DFT results

When Nb substituting for Zr in Zr2IrCo (P4/mmm) (1 in 16) is calculated with HSE (remark: not the ground state), the substitutional energy is 1.0 eV.
We ran r²SCAN on orthorhombic ordered Hf0.5Zr0.25Ti0.25Si2 (#21) and found that its DOS within ~0.4 eV of E_F is 0.317 states/eV per atom.
We ran HSE on Ni incorporated on the Cu sublattice in tetragonal CuPt6Hf (#123) (1 in 4) and found that its DOS within ~0.4 eV of E_F is 0.533 states/eV per atom, its spin polarization ratio near the Fermi energy is -3.74 % and its maximum atom-resolved spin moment is 1.568 μ_B.
When a neutral missing Sr atom (site 1 of 2) in monoclinic Ga8Mg3Sr3 (#12) (28-atom cell, from the pure elements) is calculated with GGA-PBEsol, the defect formation energy is 2.8 eV.
When orthorhombic ZnTiZr4 (#65) is calculated with r²SCAN, the DOS within ~0.2 eV of E_F is 1.165 states/eV per atom.
When Sc3SiSe2 (Immm) is calculated with DFT-LDA, the DOS within ~0.2 eV of E_F is 0.349 states/eV per atom.
We ran HSE on the (001) surface of Co6Cu (C2/m) (7.3 Å film) and found that its work function Φ is 4.1 eV.
We ran GGA-PBEsol on Bi substituting for Sb (9-fold site) in Ti2SiSb3 (P-4m2) (1 in 12) and found that its DOS within ~0.4 eV of E_F is 0.404 states/eV per atom.
When a neutral Sb vacancy (site 3 of 3) in Sr2CaPd3Sb4 (P-4m2) (30-atom cell) is calculated with r²SCAN, the DOS within ~0.4 eV of E_F is 0.408 states/eV per atom.
When orthorhombic YLa3Sb4 (#65) is calculated with r²SCAN, the V/N is 34 Å^3/atom.
When MgAlGaHfO6 (R3) is calculated with r2SCAN-L, the electron effective mass m* is 0.43 m_0.
We ran r²SCAN on the (100) surface of Cu2CdGeS4 (I-42m) (13.6 Å film) and found that its ionisation energy is 6.0 eV.
We ran HSE on the (11-20) surface of Ca2LuSbO6 (R-3) (11.4 Å film) and found that its ionisation energy is 6.7 eV.
When the (110) facet of tetragonal PtRu (#123) (5.7 Å film) is calculated with WC+SOC, the DOS within ~0.2 eV of E_F is 1.396 states/eV per atom.
When Cs incorporated on the Rb sublattice in cubic CoKRb2H6 (#225) (1 in 8) is calculated with SCAN, the computed largest spacing between adjacent energy levels near the Fermi level is 2.721 eV and the computed ε(lowest unoccupied) − ε(highest occupied) is 2.721 eV.
We ran GW (G0W0@r2SCAN) on a neutral missing Te atom (site 4 of 5) in monoclinic ordered ZnSe0.125Te0.875 (#8) (32-atom cell) and found that its computed largest spacing between adjacent energy levels near the Fermi level is 1.896 eV and its computed ε(lowest unoccupied) − ε(highest occupied) is 1.896 eV.